Simulation summary

transition-state theory on ωB97M-V//r²SCAN+rVV10 run on OH-terminated amorphous HfO2 (6.7 OH nm⁻²), reaction [C2H4S2]H* + Hf(NMe2)4 → [C2H4S2]Hf(NMe2)3* + HNMe2 (Hf(NMe2)4 = tetrakis(dimethylamido)hafnium) at a full inhibitor layer of 1,2-ethanedithiol (bound by ethanedithiol + OH* → C2H5S2* + H2O; 3.3 per nm²), supercell area 1.19 nm², p_gas = 10 Pa (remark: not checked against measurements; one patch of a glass that a learned potential made; with estimated vibrations) finished: log₁₀ of the net reaction rate per surface site (s⁻¹) at 150 °C, side reactions ignored = 1.7, log₁₀ of the net reaction rate per surface site (s⁻¹) at 250 °C, side reactions ignored = 0.7, log₁₀ of the net reaction rate per surface site (s⁻¹) at 350 °C, side reactions ignored = 0.0